Simulation summary

Crystal, Symmetry, Case, Theory, Remark, Result
Fe3Ir, -, "film, in (100) orientation,, ~8 Å thick ({0001} of the parent hexagonal lattice), outermost Fe replaced by Mn", HSE06 hybrid DFT, -, density of states within about 0.2 eV of the Fermi level 0.415 states/eV per atom; spin polarisation near the Fermi level -33.46 %; largest spin moment on one atom 3.991 μB
YTaAl, P4/nmm, "(100) surface plane, 4.1 Å thin film", r2SCAN meta-GGA, -, surface energy 1.6 J/m2
MgZr3N4, I4/mmm, "(100) surface plane, 11.3 Å thin film", vdW-DF3-opt1, doubtful: it includes the strain energy of another functional's geometry, surface energy 1.7 J/m2
Sc5RhAu4, P4/mmm, "(110) surface plane, 4.7 Å thin film", r2SCAN+SOC, doubtful: it includes the strain energy of another functional's geometry, surface energy 1.2 J/m2